Computed values

compound & case & functional & remark & Ga 1s BE shift (initial state only) vs. mean Ga BE of the defect-free film [eV] & initial-state Ga 1s core-level binding energy shift relative to the same atom in the defect-free structure [eV] \\
\hline
amorphous In-Ga-Zn-O (In:Ga:Zn = 2:3:1) & Ga atom (neighbours O at 1.82, 1.83 and 1.88 Å; H at 1.54 Å; nearest metal Ga at 2.95 Å; 1.54 Å from the defect) at an O vacancy holding one H (charge -1; as H on metal; the missing O was bonded to 1 In and 2 Ga; nearest metals Ga at 1.8 Å, Ga at 1.8 Å, In at 2.1 Å, Ga at 3.6 Å and Ga at 3.6 Å) & DFT-r2SCAN & not checked against measurements; a learned potential made the glass; it may ionize in a larger cell; metals trap two of the electrons, and in HSE06 such forms are almost never as stable as charge +1; without the cell's charged background, about 0.2 eV higher per unit of positive charge; with the core hole its sign may differ & -0.24 & -0.15 \\